Calculated properties

| compound | symmetry | system | functional | remark | LTC at room temperature with the defect modelled solely by changes in interatomic force constants [W/(m K)] |
|---|---|---|---|---|---|
| 3C-silicon carbide | F-43m | point defect Pt(Si), charge +2, defect conc. 1E20 cm-3, w/o free-carrier scattering | HSE06 (partly with r²SCAN force constants) + T-matrix and Boltzmann transport | the same calculation in r2SCAN missed its lab check on dopants that give free carriers; the defect's scattering is probably a little low; from a small supercell, whose images affect the defect strongly | 359 |